SnHfGeSiO8 in Imm2 was studied in MACE-MPA-0 (machine-learned potential), where its energy of mixing ΔE_mix (reference states: SnGe₂SiO₈ and SnHf₂SiO₈, both in space group Imm2) equals 10.33 meV per atom.